With r²SCAN+rVV10, we obtain for the band of the Si-O stretch of O bonded to Ru and Si (one mode per cell) at the reacting site before the step O-H* + O-Ru(C5H5)* → (O)2Ru* + CpH (earlier: RuCp2 binds at O-H and loses Cp as CpH) on OH-terminated amorphous SiO<sub>2</sub> (4.1 OH nm⁻²) (1.5 nm² supercell) (remark: one small patch, and a learned potential made the glass) an average length of the bonds undergoing the stretching vibration of 1.577 Å, a Cartesian IFC between the bonded atoms in the bond direction of 35.1 eV/Å² and a proportion of the band due to the named motion of 71 %.